DFT results

[r2SCAN] stannum indium sulfide [R3m, no. 160], temperature: 600, carriers: holes, doping: 19: AMSET p-type PF_best/PF_worst at 600 K and the optimal doping for the best axis = 1.4, ZT_max (p-type, T = 600 K, κ_ph assumed) = 0.36, deformation potential E_def of the valence band = 1.5 eV, high-frequency dielectric constant used as input to AMSET = 6.5
[r2SCAN] Cu2MgGeTe4 [I-42m], temperature: 600, carriers: holes, doping: 19: AMSET p-type PF_best/PF_worst at 600 K and the optimal doping for the best axis = 1.0, ZT_max (p-type, T = 600 K, κ_ph assumed) = 1.01, deformation potential E_def of the valence band = 1.6 eV, high-frequency dielectric constant used as input to AMSET = 12.4
[r2SCAN] ternary skutterudite Rh2Ge3Se3 [R-3], temperature: 600, carriers: holes, doping: 19: AMSET p-type PF_best/PF_worst at 600 K and the optimal doping for the best axis = 1.0, ZT_max (p-type, T = 600 K, κ_ph assumed) = 0.45, deformation potential E_def of the valence band = 2.9 eV, high-frequency dielectric constant used as input to AMSET = 16.0, static dielectric constant used in AMSET = 22.0, effective polar optical phonon energy = 26 meV